Simulation summary

bare Cu(110) versus amorphous SiO2 with 4.1 OH per nm², initial uptake of HfCl4 with no inhibitor, precursor at 10 Pa; transition-state theory on rev-vdW-DF2//r2SCAN+rVV10 (no better than guessing on published processes) (remark: this method missed its lab check on sticking probabilities; first steps on ideal surfaces, not a film's selectivity; one patch of a glass that a learned potential made; the limits are for a further step that takes 1 s or no time; the slab has a lower form; this approach missed its lab check on selectivity; uptake on Cu(110) may be too high); lower bound on log10 of the ratio of uptake rates, Cu(110) to SiO2, at 250 °C: -3.7; lower bound on log10 of the ratio of uptake rates, Cu(110) to SiO2, at 350 °C: -5.0; upper bound on log10 of the uptake-rate ratio, Cu(110) to SiO2, at 250 °C: 0.4; upper bound on log10 of the uptake-rate ratio, Cu(110) to SiO2, at 350 °C: 1.0